DFT results

When low-density a-InGaZnO$_{4}$ containing one V_O, ρ = 5.53 g cm⁻³ is calculated with HISS (remark: a learned potential made the glass; leaves out levels buried in the valence band; some of its traps are shallow in r2SCAN, and may ionise in a larger cell), the standard deviation over sites of the filled Kohn-Sham defect level (charge 0) is 0.44 eV.
We ran HISS on an O vacancy in amorphous In-Ga oxide (In:Ga = 1:1) (remark: a learned potential made the glass; leaves out levels buried in the valence band; some of its traps are shallow in r2SCAN, and may ionise in a larger cell) and found that its standard deviation over sites of the filled Kohn-Sham defect level (charge 0) is 0.52 eV.
When an O vacancy in amorphous Ga-Zn oxide (Ga:Zn = 1:2) is calculated with HISS (remark: a learned potential made the glass; leaves out levels buried in the valence band), the standard deviation over sites of the filled Kohn-Sham defect level (charge 0) is 0.40 eV.